| formula | symmetry | theory | result |
|---|---|---|---|
| triclinic TiFeBi₂O₆ | P1 | r2SCAN+U | hole effective mass at 18° from the a* axis 5.7 m_e; m_h* at 18° from [01−1] 11 m_e |
| rhombohedral Mg₃SrCs₄F₁₂ | R-3m | DFT-r2SCAN | hole eff. mass (ab plane) 30 m_e |
| Tl3Ge2Br2Cl5 | I4/mmm | r2SCAN+rVV10 | hole eff. mass (ab plane) 0.12 m_e |
| monoclinic OsRuP₄ | P2/m | DFT-r2SCAN | m_h* at 8° from [101] 0.34 m_e; hole effective mass along [010] 0.47 m_e; m_h* at 16° from [10−1] 0.74 m_e |
| TlYFeCl6 | C2 | r2SCAN+U+rVV10 | hole effective mass along the a axis 8.0 m_e; out-of-plane hole effective mass (⊥ ab) 43 m_e; hole effective mass along [010] 43 m_e |
| monoclinic PaLi₅Se₅ | C2/m | DFT-r2SCAN | hole effective mass along [010] 0.66 m_e; hole effective mass at 26° from the normal to the ab plane 0.74 m_e; m_h* along [10−1] 3.0 m_e |
| monoclinic C₆H₁₃Cl₂Fe₂NO₁₁ | Cc | r2SCAN+U+rVV10 | hole band mass in a direction inclined at 2° to [001] 7.0 m_e; hole effective mass along [010] 39 m_e |
| orthorhombic Fr₄I₃Cl | Cmmm | r2SCAN+rVV10 | hole effective mass along c 2.4 m_e; hole effective mass along the a axis 40 m_e |
| tetragonal CoRa₂F₆ | I4/mmm | r2SCAN+U | hole eff. mass (ab plane) 25 m_e |
| trigonal NiMg₂K₃F₉ | P-3m1 | r2SCAN+U | hole eff. mass (ab plane) 19 m_e |
| orthorhombic MgXe₂F₁₆As₂ | Pbam | r2SCAN+rVV10 | hole effective mass along the a axis 2.5 m_e; hole effective mass along c 34 m_e |
| triclinic C₂₆H₂₆N₂S₄ | P1 | r2SCAN+rVV10 | effective hole mass along a direction 11° from the a axis 0.78 m_e; hole mass 11° off the (010) normal 3.3 m_e |
| (B2H4Br2)(H2) | P-1 | r2SCAN+rVV10 | effective hole mass along a direction 20° from the a axis 2.2 m_e; m_h* at 9° from [011] 3.9 m_e; m_h* at 23° from [11−1] 4.3 m_e |
| Ca6Sb3P | P21/c | r2SCAN+rVV10 | hole band mass in a direction inclined at 17° to [001] 0.59 m_e; hole effective mass along [010] 1.4 m_e; hole effective mass at 17° from the a* axis 2.9 m_e |
| rhombohedral AlSiTe | R-3m | r2SCAN+rVV10 | hole eff. mass (ab plane) 1.1 m_e; hole effective mass along c 0.16 m_e |
| C9H18N2O2 | P-1 | r2SCAN+rVV10 | hole mass 16° off the (010) normal 7.9 m_e; effective hole mass along a direction 15° from the a axis 15 m_e |
| RbKRh2O4 | P-6m2 | DFT-r2SCAN | hole eff. mass (ab plane) 5.1 m_e; hole effective mass along c 9.5 m_e |
| Rb3Pb2PuS6 | C2/m | r2SCAN+rVV10 | hole effective mass along [010] 0.77 m_e; hole effective mass along the a axis 0.81 m_e; out-of-plane hole effective mass (⊥ ab) 41 m_e |
| trigonal ZnCdS₂ | P3m1 | DFT-r2SCAN | hole eff. mass (ab plane) 0.97 m_e; hole effective mass along c 1.9 m_e |
| orthorhombic RuLi₃Cl₈ | C222 | DFT-r2SCAN | hole effective mass along the a axis 1.2 m_e; hole effective mass along c 12 m_e; hole effective mass along [010] 39 m_e |
| TaNbVO6 | P-31c | r2SCAN+U | hole eff. mass (ab plane) 8.3 m_e; hole effective mass along c 11 m_e |
| orthorhombic GaScCa₂Te₅ | Cmc2₁ | r2SCAN+rVV10 | hole effective mass along the a axis 0.49 m_e; hole effective mass along c 0.59 m_e; hole effective mass along [010] 0.96 m_e |
| trigonal CoBiRbF₆ | P3 | r2SCAN+U | hole eff. mass (ab plane) 5.7 m_e |
| monoclinic Bi₂AgLiS₄ | P2/m | DFT-r2SCAN | m_h* along [10−1] 0.16 m_e; m_h* at 3° from [101] 0.76 m_e; hole effective mass along [010] 1.3 m_e |
| K5SnBi3 | P21/c | r2SCAN+rVV10 | hole effective mass along [010] 0.22 m_e; hole effective mass perpendicular to the bc plane 1.7 m_e; hole effective mass along c 2.4 m_e |
| UMoO5 | Pcca | r2SCAN+U | hole effective mass along the a axis 0.74 m_e; hole effective mass along c 2.1 m_e |
| triclinic C₁₅H₁₂Ag₂N₄O₆S | P-1 | r2SCAN+rVV10 | m_h* along [110] 3.0 m_e |
| rhombohedral SnLa₂CaO₆ | R-3 | DFT-r2SCAN | hole eff. mass (ab plane) 1.3 m_e; hole effective mass along c 2.1 m_e |
| orthorhombic Hg₂YKF₈ | Pmmm | DFT-r2SCAN | hole effective mass along [010] 5.7 m_e; hole effective mass along the a axis 26 m_e; hole effective mass along c 27 m_e |
| monoclinic C₁₀H₁₄NO₅P | P2₁ | r2SCAN+rVV10 | hole effective mass along the a axis 0.94 m_e; hole effective mass along [010] 1.4 m_e |
| Re4Xe3O10F14 | P-1 | r2SCAN+rVV10 | m_h* along [10−1] 4.8 m_e |
| SrAlSiH | P3m1 | DFT-r2SCAN | hole eff. mass (ab plane) 0.67 m_e; hole effective mass along c 0.72 m_e |